Crystal; Symmetry; Functional; Result
MgNi2Ga2; P-3m1; DFT (r2SCAN); formation energy from the elements -0.32 eV atom⁻¹
W2O3(PO4)2; P2_1/m; DFT (r2SCAN); "minimum P–O interatomic distance 1.50 Å; minimum W–O interatomic distance 1.69 Å"